Computed values

Q: What does PBEsol give for YAlSi (10$\bar{1}$0) [P$\bar{6}$2m] (d$_{slab}$ = 18.1 Å)?
A: The γ$_{surf}$ is 1.4 J/m^2.

Task: estimate the r2SCAN result for iron replacing cobalt (Fe$_{Co}$) in CoAuSn$_2$ [P$\bar{3}$m1] (1 out of 9).
Answer: lattice constant a 4.108 angstrom, c 5.320 angstrom, average distance from the dopant site to its 8 nearest neighbors 2.674 angstrom and atomic volume change ΔΩ/Ω$_0$ 0.852 %

Task: estimate the HSE06 result for selenium replacing arsenic (Se$_{As}$) (site 5 of 5) in GaAl$_5$As$_5$Sb [Pm] (1 out of 20).
Answer: calculated maximum gap around the Fermi energy 1.300 eV and calculated highest occupied to lowest unoccupied eigenvalue gap 0.000 eV

Task: estimate the SevenNet-l3i5 (machine-learned potential) result for Sc$_4$HfAl$_2$ (10$\bar{1}$1) [R$\bar{3}$m] (d$_{slab}$ = 8.2 Å).
Answer: γ$_{surf}$ 1.2 J/m^2

Q: What does LDA give for Zr2TiC2 [C2/m]?
A: The calculated band gap is 0.0 eV.

Task: estimate the r2SCAN result for GdFeC$_2$ (010) [Amm2] (d$_{slab}$ = 13.5 Å).
Answer: magnetic moment per atom 2.2 μ_B/atom

Task: estimate the r2SCAN result for InAlPAs (010) [Cm] (d$_{slab}$ = 8.2 Å).
Answer: VBM depth below vacuum 5.6 eV

Task: estimate the HSE06 result for Mg$_2$Zn$_3$SSe$_4$ [Imm2].
Answer: calculated band gap 2.8 eV

Task: estimate the PBEsol result for TlFeBr$_3$ (010) [Pnma] (d$_{slab}$ = 5.7 Å).
Answer: VBM depth below vacuum 5.3 eV

Task: estimate the PBEsol result for TiMoSn [I4/mmm].
Answer: electronic DOS in a window of about ±0.2 eV centered on the Fermi energy 0.769 states/eV per atom, G$_{VRH}$ 54.30 GPa, Young's modulus (Voigt–Reuss–Hill average) 143.0 GPa, elastic stiffness c11 222.9 GPa, elastic stiffness c12 68.82 GPa and elastic stiffness c13 100.3 GPa

Q: What does r2SCAN+rVV10 give for a neutral missing chromium atom (v$_{Cr}$) in Mo$_2$CrPtN [P4/mmm] (30-atom simulation cell) (remark: doubtful)?
A: The electronic DOS in a window of about ±0.4 eV centered on the Fermi energy is 0.735 states/eV per atom, the degree of spin polarisation around E$_F$ is -2.95 %, the net spin magnetic moment per cell is 3.975 μ_B and the maximum local spin moment is 2.358 μ_B.

Task: estimate the r2SCAN result for a neutral missing selenium atom (v$_{Se}$) (site 1 of 5) in Zn$_8$SSe$_7$ [P1] (vs. pure elements, 32 atoms/cell).
Answer: formation energy 3.9 eV